At the r²SCAN with HSE06 band edges level, a Cr interstitial defect (Cr_{i}) in α-Ga2O3 (remark: a lower state may be missing; less sure for a partly filled d or f shell; an unsure finite-size correction; the carriers may be the host's own; a charge may not be stable; the host's gap may be too narrow) shows a transition level above valence band (+5/+4) of 0.39 eV and a transition level below conduction band (+5/+4) of 4.25 eV.
According to harmonic transition-state theory on rev-vdW-DF2, the reaction SiH3SiH* → SiH3* + SiH* on Si/Ti-terminated C54-TiSi2(131) (axes a < b < c) (remark: this method missed its lab check on barriers; an adsorbate has partly split) has a log10 of the forward rate constant in s⁻¹ (200 °C) of 11.8, a log10 of the forward rate constant in s⁻¹ (300 °C) of 12.0 and a log10 of the forward rate constant in s⁻¹ (400 °C) of 12.1.
At the ωB97M-V//r²SCAN+rVV10 level, the etch step *Al + *OH + HF(g) + NH3(g) → *Al-F + H2O(g) + NH3(g) (HF turning OH into H2O, with NH3 as the proton's relay) on hydroxylated α-Al2O3(0001), with 15.3 bridging OH per nm² (1.37 nm² cell) (remark: not checked against measurements; a better way to the gas may need less; a lower path may exist; a surface atom is also pulled from its site) shows an overall barrier (largest rise from any state to a later one, desorption included) of 2.89 eV.
At the r²SCAN on r²SCAN+rVV10 geometries level, intact adsorbed SiH2I2 on clean (010) face of orthorhombic NiSi (Pnma, shortest axis b) (surface coverage 0.89 nm⁻²) (remark: the thin slab distorts; the surface is metastable, as it has a lower form; partly dissociated, with a bond stretched by over 18%; at best metastable, as a reacted form is lower) shows a work function with the adsorbate of 4.52 eV.
According to r2SCAN, a Sc-for-Si substitution (Sc_{Si}) in beta-Si3N4 (spin-polarized, total moment 1 μB at charge state 0 and 0 μB at charge state -1) (remark: from an extrapolated curve; such values missed their lab check) has a relaxation energy (charge 0, from the geometry of charge -1) of 0.41 eV and a Huang Rhys factor (charge 0, from the geometry of charge -1) of 6.5.
According to ωB97M-V//ωB97X-D3(BJ), gaseous ZnMe(OtBu) (name: (tert-butoxo)(methyl)zinc) (remark: not checked against measurements; the ion is at best metastable) has an adiabatic electron affinity of -0.21 eV and an anion vertical detachment energy of 0.79 eV.
At the B2GP-PLYP-D3(BJ)//ωB97X-D3(BJ) level, the gas-phase ion-pair formation e⁻ + TiCl2(OEt) → TiCl(OEt)⁺ + Cl⁻ + e⁻ (remark: not checked against measurements) shows a thermochemical threshold energy at 0 K of 8.24 eV.
According to B2GP-PLYP-D3(BJ)//ωB97X-D3(BJ), gaseous AlMe2(NH3) (name: amminedimethylaluminium) (remark: not checked against measurements) has a vertical ionization energy of 5.82 eV, an adiabatic ionization energy of 4.84 eV, a vertical electron affinity of 0.12 eV, an adiabatic electron affinity of 0.23 eV and an anion vertical detachment energy of 0.42 eV.
At the r2SCAN level, an O atom (bonded to 2 In and 2 Zn; 3.85 Å from the defect) at interstitial H (charge -1; as a hydroxyl; nearest metals Ga at 2.4 Å, In at 2.4 Å, In at 2.7 Å, Ga at 2.9 Å and In at 2.9 Å) in amorphous indium gallium zinc oxide with an atomic ratio of In:Ga:Zn = 5:1:3 (remark: such values missed their lab check; a learned potential made the glass; the structure isn't a minimum in HSE06; metals trap two of the electrons, and in HSE06 such forms are almost never as stable as charge +1; includes a lasting rearrangement of the glass) shows a quadrupole coupling C_Q of ¹⁷O of 1.88 MHz and a field-gradient asymmetry η of 0.77.
At the r2SCAN level, substitution of Si by S at the coincidence interface formed by the Si-terminated (111) surface of CoSi2 and the (0001) surface of Ti (one solute atom per 0.86 nm², with Ti strained -2.2% and -2.2% to fit a 7:12 surface-cell match at 10.9° rotation) (remark: this method missed its lab check; an idealized interface, with no sites tried inside the Ti; the partner has distorted; the fracture surfaces are metastable; the host has moments that may be an artifact; the interface was relaxed in a higher electronic state; the conductor would break within itself first) shows a Rice-Wang change in the work of separation per solute atom (negative if embrittling) (solute on the Ti fracture surface) of -1.22 eV and a change in the work of separation per area (solute on the Ti fracture surface) of -0.23 J/m².
At the r²SCAN+rVV10 level, tetragonal (P42/nmc) HfO2 (clamped to the polar phase's (111) plane at -3% biaxial strain, in its own lowest orientation) (remark: not checked against measurements; the tetragonal cell is distorted, and is tetragonal only on average) shows a shortest edge of the pseudocubic cell of 5.110 Å, a middle edge of the pseudocubic cell of 5.127 Å and a longest edge of the pseudocubic cell of 5.363 Å.
At the rev-vdW-DF2 level, the reaction Ti(N(CH3)2)4* → Ti(CH3NCH2)(N(CH3)2)3* + H* on Al-terminated γ-TiAl(110) (remark: DFT didn't follow the whole path) shows a C-H distance in the transition state (breaking bond) of 1.57 Å, a magnitude of the transition state's imaginary frequency (rigid slab) of 1104 cm-1, a net Bader charge on the adsorbate in the transition state of -1.37 e and a zero-point correction to the forward barrier of -0.21 eV.
According to ωB97M-V/SMD//B3LYP-D4, the aqueous-phase F⁻ attack that cleaves the Si–N bond of the SiN_x model cluster Si(OH)3-NHSi(OH)3 (microsolvated by 3 extra waters, 1 mol/L etchant, associative route) (remark: this method missed its lab check) has a Gibbs energy of the product complex relative to the separated reactants (25 °C) of -12.4 kJ/mol.
At the ωB97M-V/SMD//B3LYP-D4 level, the second transition state in the aqueous cleavage of the Si-N bond of Si(OH)3-N(SiH3)2 (a cluster model of silicon nitride) by water (helped by ethylenediamine) (3 further explicit waters, etchant at 1 mol/L, associative path; at this point: H transfer) shows a Si-N Wiberg bond order (bond to the leaving group) of 0.43, an intrinsic atomic orbital charge on the central Si of 1.82 e and an intrinsic atomic orbital charge on the leaving N of -1.20 e.
According to r2SCAN, C substituting for Si at the coincidence interface of Si-terminated CoSi2(111) with Si-terminated 3C-SiC(111) (substituting for Si 2.3 Å from the interface plane, one solute atom per 1.10 nm², matched at 9:13 surface cells, rotated by 13.9°, SiC strained by 1.5% and 1.5%) (remark: not checked against measurements; an idealized interface, with no sites tried inside the SiC) has a segregation energy from a substitutional site in bulk CoSi2 (negative if bound) of -0.88 eV.
At the rev-vdW-DF2//PBE0-D3(BJ) level, the gas-phase reaction Ti2I8 → 2 TiI4 (remark: not checked against measurements) shows a dissociation enthalpy at 298 K of 11.1 kJ/mol.
At the r²SCAN+rVV10 level, free-standing 1T-HfS2 monolayer with Fe at the Hf site (remark: such values missed their lab check) shows a transition level above valence band (+1/0) of 0.00 eV, a transition level below conduction band (+1/0) of 1.62 eV, a transition level relative to the vacuum level (+1/0) of -6.70 eV, a transition level above valence band (0/-1) of 0.53 eV, a transition level below conduction band (0/-1) of 1.10 eV and a transition level relative to the vacuum level (0/-1) of -6.18 eV.
According to ωB97M-V//ωB97X-D3(BJ), gaseous PtBr2 (name: platinum dibromide) has a Pt 5d share of the extra electron's orbital in the relaxed anion of 67 %, a Br 4p share of the extra electron's orbital in the relaxed anion of 32 % and a root-mean-square radius of the extra electron's orbital in the relaxed anion of 1.8 Å.
At the ωB97M-V/SMD//B3LYP-D4 level, the intermediate in the aqueous cleavage of the Si-H bond of SiH(SiH3)2-H (a cluster model of silicon) by F⁻ (3 further explicit waters, etchant at 1 mol/L, associative path; at this point: adduct) shows a Si-H Wiberg bond order (bond to the leaving group) of 0.92, an intrinsic atomic orbital charge on the central Si of 0.41 e, an intrinsic atomic orbital charge on the leaving H of -0.16 e and a Si-F Wiberg bond order (new bond) of 0.26.
According to ωB97M-V//ωB97X-D3(BJ), the reaction of AlH(CH3)2 with Si2H6 to form Al(SiH3)(CH3)2 and SiH4 in the gas phase has a Eckart tunneling factor at the highest transition state (100 °C) of 1.1, a Eckart tunneling factor at the highest transition state (200 °C) of 1, a Eckart tunneling factor at the highest transition state (300 °C) of 1 and a Eckart tunneling factor at the highest transition state (400 °C) of 1.
At the vdW-DF2 level, Sn(NMe2)4 adsorbed on bare cubic TaN(100), distorted (coverage 0.65 per nm², reacted: split into SnC6H18N3 (on Ta) and C2H6N (on Ta), 1 Sn-N bond opened) (remark: the same calculation in r2SCAN+rVV10 missed its lab check; the thin slab distorts; the surface is metastable, as it has a lower form; other products may be lower) shows a reactive adsorption energy from the gas (negative if exothermic) of -5.25 eV.
According to r²SCAN + transition-state theory, interstitial H in a non-crystalline In-Ga-Zn mixed oxide (In:Ga:Zn = 5:1:6 by moles of metal) (N = 162 atoms, sample 3) (remark: a learned potential made the glass; the activation energy is too high, to judge by measurements) has a log10 of the defect's diffusivity in cm²/s (charge +1, at 100 °C) of -18.8, a log10 of the defect's diffusivity in cm²/s (charge +1, at 200 °C) of -15.0, a log10 of the defect's diffusivity in cm²/s (charge +1, at 300 °C) of -12.5 and a log10 of the defect's diffusivity in cm²/s (charge +1, at 400 °C) of -10.8.
At the B3LYP-D4/C-PCM level, the second transition state in the aqueous cleavage of the Si-O bond of Si(OH)2-O in the ring Si(OH)2O(SiH2O) (a cluster model of strained SiO2) by HF (3 further explicit waters, etchant at 1 mol/L, associative path; at this point: Si-O breaks and H transfer) shows a Si-O distance (bond to the leaving group) of 2.014 Å and a magnitude of the imaginary frequency of 347 cm-1.
According to r2SCAN, AlN [P63mc] (wurtzite, uniaxial strain perpendicular to the (0001) plane, in-plane lattice parameters fixed) has a volume change (at 1.2% tensile strain) of 1.2 %, a volume change (at 3% tensile strain) of 3.0 %, a volume change (at 6% tensile strain) of 6.0 %, a volume change (at 9% tensile strain) of 9.0 %, a volume change (at 12% tensile strain) of 12.0 % and a volume change (at 15% tensile strain) of 15.0 %.